{"compound": "LaY2Tl3S3TeSe2", "space_group": "Cm", "method": "DFT (r2SCAN)", "avg. distance from La to its 6 NNs [Å]": 2.981, "avg. distance from Y to its 6 NNs [Å]": 2.868}